[hybrid DFT (HSE06)] silicon vacancy close to the Si(001)/Si3N4 interface, 9.3 Å into the Si from interface 1, at a site bonded to 4 Si (remark: one site in one model; a nearby site is lower; a lower state of another sort isn't counted; this method missed its lab check): effective electron correlation energy, U_eff, of the defect in charge state +1 = 0.38 eV
[HISS] near-interface oxygen vacancy in a-La2O3/a-HfO2, 1.2 Å deep in the a-La2O3 layer measured from interface 1, bonded to 1 Hf and 3 La (remark: one site in one model; the same calculation in HSE06 missed its lab check): effective electron correlation energy, U_eff, of the defect in charge state 0 = 0.77 eV, effective electron correlation energy, U_eff, of the defect in charge state -1 = 0.28 eV
[hybrid DFT (HSE06)] O vacancy near the interface of HfO2/SiO2 on Si(001) (model 2), located 3.1 Å into the amorphous HfO2 film from interface 3, the second SiO2/HfO2 interface, bonded to 3 Hf atoms (remark: one site in one model; a nearby site is lower; a lower state of another sort isn't counted; includes a wider rearrangement of the stack; not converged with the cell's size; a lower structure may be missing; this method missed its lab check): effective electron correlation energy, U_eff, of the defect in charge state +1 = 0.42 eV
[DFT (r2SCAN)] B interstitial near the SiO2/Si3N4 interface, 1.1 Å into the amorphous Si3N4 from interface 2, bonded to 1 N + 2 O at charge +3, bonded to 1 N + 1 O + 1 Si at charge -1 (remark: one site in one model; includes a wider rearrangement of the stack; not converged with the cell's size; the same calculation in HSE06 missed its lab check): effective electron correlation energy, U_eff, of the defect in charge state 0 = -1.64 eV
[DFT (r2SCAN)] near-interface oxygen vacancy in a-Y2O3/a-SiO2, 1.3 Å deep in the a-SiO2 layer measured from interface 1, bonded to 2 Si and 1 Y (remark: one site in one model; includes a wider rearrangement of the stack; not converged with the cell's size; the same calculation in HSE06 missed its lab check): effective electron correlation energy, U_eff, of the defect in charge state +1 = -0.87 eV
[hybrid DFT (HSE06)] near-interface Al vacancy in Al2O3/Al0.25Ga0.75N(0001), 6.0 Å into Al0.25Ga0.75N from interface 1, Ga-face Al0.25Ga0.75N (0001) / Al2O3, 4-fold N coordination (remark: one site in one model; the defect moves or rebonds away from this site; this method missed its lab check): effective electron correlation energy, U_eff, of the defect in charge state +3 = 0.96 eV
[DFT (r2SCAN)] H atom in an interstitial position near the boundary between nitrided SiO2 and 4H-SiC polar faces, 4.7 Å into the 4H-SiC from interface 2, the C face, (000-1), of 4H-SiC against nitrided SiO2, bonded to 1 C at charge +1, bonded to 4 Si at charge -1 (remark: one site in one model; its depth differs with its charge; the same calculation in HSE06 missed its lab check): effective electron correlation energy, U_eff, of the defect in charge state 0 = -0.98 eV
[hybrid DFT (HSE06)] interstitial Si near the interface of Si4O5N2 on Si(001), 0.3 Å into amorphous Si4O5N2 from interface 1, bonded to 1 N + 3 Si at charge +2 and to 1 O + 2 Si at charge -2 (remark: one site in one model; includes a wider rearrangement of the stack; the defect moves or rebonds away from this site; not converged with the cell's size; this method missed its lab check): effective electron correlation energy, U_eff, of the defect in charge state +1 = -1.43 eV
[hybrid DFT (HSE06)] In on As's site near the interface of HfO2 on In-terminated InAs(001), 1.1 Å into the InAs from interface 2, the lower cation-terminated (001) face of InAs against HfO2, at a site bonded to 4 In (remark: one site in one model; includes a wider rearrangement of the stack; not converged with the cell's size; this method missed its lab check): effective electron correlation energy, U_eff, of the defect in charge state +3 = -0.93 eV
[HISS] germanium vacancy close to the Ge(001)/HfO2 interface, 4-fold Ge-coordinated site in Ge, 7.5 Å away from interface 1, where the upper Ge(001) face meets HfO2 (remark: one site in one model; not converged with the cell's size; an unsure charge correction; the same calculation in HSE06 missed its lab check): effective electron correlation energy, U_eff, of the defect in charge state -3 = 0.39 eV
[HISS] near-interface N vacancy in Si3N4/GaN(1-100), depth in GaN = 0.5 Å relative to interface 2, first-shell neighbours 3×Ga, 1×Si (remark: one site in one model; the same calculation in HSE06 missed its lab check): effective electron correlation energy, U_eff, of the defect in charge state 0 = -0.03 eV, effective electron correlation energy, U_eff, of the defect in charge state -1 = 1.87 eV, effective electron correlation energy, U_eff, of the defect in charge state -2 = -0.23 eV
[TASK] gallium vacancy in the vicinity of the interface between a pseudomorphic Al0.25Ga0.75N layer and GaN(0001), 1.0 Å into GaN from interface 1, Ga-face GaN (0001) / Al0.25Ga0.75N, 4-fold N coordination (remark: one site in one model; a broken-symmetry spin state; the same calculation in HSE06 missed its lab check): effective electron correlation energy, U_eff, of the defect in charge state 0 = 0.84 eV
[TASK] interstitial H near the interface of orthorhombic HfO2(100) on amorphous SiO2, 0.7 Å into the amorphous SiO2 from interface 1, bonded to 1 O at charge +1, bonded to 1 Si at charge -1 (remark: one site in one model; the same calculation in HSE06 missed its lab check): effective electron correlation energy, U_eff, of the defect in charge state 0 = -6.66 eV
[TASK] interstitial hydrogen near the SiO2/Si(111) heterointerface, d = 0.1 Å from interface 1 into a-SiO2, bonding: 2 Si (q = +1), 1 Si (q = -1) (remark: one site in one model; its rebonding leaves an atom further out short of a bond; the same calculation in HSE06 missed its lab check): effective electron correlation energy, U_eff, of the defect in charge state 0 = -0.12 eV
[HISS] N_O near the a-Al2O3/a-InGa3Zn2O8 interface, 1.2 Å deep in the a-Al2O3 layer measured from interface 1, bonded to 2 Al and 1 Ga (remark: one site in one model; not converged with the cell's size; the same calculation in HSE06 missed its lab check): effective electron correlation energy, U_eff, of the defect in charge state +1 = 0.21 eV, effective electron correlation energy, U_eff, of the defect in charge state 0 = 0.45 eV
[DFT (r2SCAN)] interstitial oxygen near the interface between amorphous Al2O3 and the underlying amorphous In3GaZn2O8, located 6.2 Å from interface 2 within a-In3GaZn2O8, at q = +2 bonded to 1 In + 2 O, at q = -2 bonded to 2 In + 1 Zn (remark: one site in one model; the defect moves or rebonds away from this site; not converged with the cell's size; its depth differs with its charge; the same calculation in HSE06 missed its lab check): effective electron correlation energy, U_eff, of the defect in charge state -1 = -0.14 eV
[DFT (r2SCAN)] interstitial oxygen near the interface between amorphous Al2O3 and the underlying amorphous InGaZnO4, on the a-Al2O3 side, 5.0 Å from interface 2, bonds: 1 O at charge +2, 3 Al at charge -2 (remark: one site in one model; not converged with the cell's size; its depth differs with its charge; the same calculation in HSE06 missed its lab check): effective electron correlation energy, U_eff, of the defect in charge state 0 = 1.35 eV, effective electron correlation energy, U_eff, of the defect in charge state -1 = -0.15 eV
[TASK] interstitial O near the interface of orthorhombic Hf0.5Zr0.5O2(100) on amorphous SiO2, 1.2 Å into the amorphous SiO2 from interface 1, bonded to 1 O + 1 Si at charge +2, bonded to 1 Hf + 1 Si at charge -2 (remark: one site in one model; not converged with the cell's size; the same calculation in HSE06 missed its lab check): effective electron correlation energy, U_eff, of the defect in charge state -1 = -0.08 eV
[hybrid DFT (HSE06)] O_i in a-In-Ga-Zn-O (In:Ga:Zn = 4:2:3), at a site where it rests at charge 0 as a peroxide ion, with O bonded to In at 2.14 Å, In at 2.25 Å, In at 2.34 Å, and O bonded to In at 2.15 Å (remark: a learned potential made the glass; not checked against measurements, and a related check on crystals missed; a single hole may be bound too weakly; one site in one model; includes a lasting rearrangement of the glass): correlation energy U = -0.80 eV
[HISS] interstitial O near the interface of Al2O3 on 4H-SiC(0001), 5.2 Å into the amorphous Al2O3 from interface 2, the C face, (000-1), of 4H-SiC against Al2O3, bonded to 2 Al at charge 0, bonded to 3 Al at charge -2 (remark: one site in one model; the defect moves or rebonds away from this site; its depth differs with its charge; the same calculation in HSE06 missed its lab check): effective electron correlation energy, U_eff, of the defect in charge state -1 = -1.86 eV
[TASK] interstitial O near the interface of amorphous Al2O3 on β-Ga2O3(-201), 4.2 Å into the β-Ga2O3 from interface 1, bonded to 2 O at charge +2, bonded to 3 Ga at charge -2 (remark: one site in one model; its depth differs with its charge; the same calculation in HSE06 missed its lab check): effective electron correlation energy, U_eff, of the defect in charge state +1 = 1.21 eV, effective electron correlation energy, U_eff, of the defect in charge state 0 = 1.70 eV
[HISS] near-interface O vacancy in GeO2/Ge(111), 1.4 Å deep in the a-GeO2 layer measured from interface 1, bonded to 2 Ge (remark: one site in one model; not converged with the cell's size; the same calculation in HSE06 missed its lab check): effective electron correlation energy, U_eff, of the defect in charge state +1 = -1.38 eV
[TASK] near-interface V_Al, SiO2 on the polar faces of Al0.25Ga0.75N, 5.8 Å from interface 1 toward the Al0.25Ga0.75N bulk, metal-polar (0001) Al0.25Ga0.75N/SiO2 boundary, bonds to 4 N (remark: one site in one model; not converged with the cell's size; the same calculation in HSE06 missed its lab check): effective electron correlation energy, U_eff, of the defect in charge state -1 = 0.05 eV
[HISS] N_O defect in a-Ga-Zn-O (Ga/Zn = 2/1), on the oxygen site formerly bound to gallium at 1.94 and 2.13 Å and to zinc at 1.97 and 1.98 Å (remark: a learned potential made the glass; not checked against measurements, and a related check on crystals missed; a single hole may be bound too weakly; one site in one model; includes a lasting rearrangement of the glass): correlation energy U = -0.67 eV
[DFT (r2SCAN)] an O vacancy near the interface of Hf0.5Zr0.5O2/SiO2 on Si(001), 0.6 Å into the amorphous SiO2 from interface 2, the first interface of SiO2 with Hf0.5Zr0.5O2, at a site bonded to 2 Si (remark: one site in one model; the carrier is trapped on other atoms nearby; not converged with the cell's size; the same calculation in HSE06 missed its lab check): effective electron correlation energy, U_eff, of the defect in charge state +1 = -2.58 eV
[DFT (r2SCAN)] P on In's site near the interface of Al2O3 on In-terminated InP(001), 0.4 Å into the InP from interface 1, the upper cation-terminated (001) face of InP against Al2O3, at a site bonded to 3 O + 2 P (remark: one site in one model; includes a wider rearrangement of the stack; a charge may be bound only by the small cell; the same calculation in HSE06 missed its lab check): effective electron correlation energy, U_eff, of the defect in charge state +1 = -0.56 eV
[TASK] interstitial oxygen near the interface between amorphous Al2O3 and the underlying amorphous SiO2, 0.3 Å into the amorphous SiO2 from interface 2, bonded to 1 Al + 1 O + 1 Si at charge 0, bonded to 3 Al at charge -2 (remark: one site in one model; its depth differs with its charge; the same calculation in HSE06 missed its lab check): effective electron correlation energy, U_eff, of the defect in charge state -1 = -0.28 eV
[TASK] near-interface oxygen vacancy in a-ZrO2/a-Al2O3, 2.0 Å deep in the a-ZrO2 layer measured from interface 1, bonded to 3 Zr (remark: one site in one model; not converged with the cell's size; the same calculation in HSE06 missed its lab check): effective electron correlation energy, U_eff, of the defect in charge state -1 = 0.61 eV
[TASK] V_P near the HfO2/InP(001) interface with In termination, 2.0 Å into the InP from interface 2, the lower cation-terminated (001) face of InP against HfO2, at a site bonded to 4 In (remark: one site in one model; includes a wider rearrangement of the stack; the same calculation in HSE06 missed its lab check): effective electron correlation energy, U_eff, of the defect in charge state +1 = 1.03 eV, effective electron correlation energy, U_eff, of the defect in charge state 0 = 0.18 eV, effective electron correlation energy, U_eff, of the defect in charge state -1 = 0.56 eV
[hybrid DFT (HSE06)] H interstitial near the amorphous Al2O3/bixbyite In2O3(001) interface, on the a-Al2O3 side, 0.6 Å from interface 2, bonds: 1 O at charge +1, 2 Al at charge -1 (remark: one site in one model; its depth differs with its charge; this method missed its lab check): effective electron correlation energy, U_eff, of the defect in charge state 0 = -3.65 eV
[hybrid DFT (HSE06)] Al_Si near the Si3N4/Al0.25Ga0.75N polar-face interfaces, 2.6 Å into amorphous Si3N4 from interface 1 (metal-polar Al0.25Ga0.75N(0001)/Si3N4), site bonded to 4 N (remark: one site in one model; involves a charge at which the stack's own anions bond to each other; the defect moves or rebonds away from this site; not converged with the cell's size; this method missed its lab check): effective electron correlation energy, U_eff, of the defect in charge state +1 = 0.28 eV, effective electron correlation energy, U_eff, of the defect in charge state 0 = -0.40 eV
[HISS] substitutional S on the O site near the interface of amorphous HfO2 on monolayer WS2, 6.0 Å deep in the a-HfO2 layer measured from interface 1, bonded to 3 Hf (remark: one site in one model; the same calculation in HSE06 missed its lab check): effective electron correlation energy, U_eff, of the defect in charge state +1 = -1.25 eV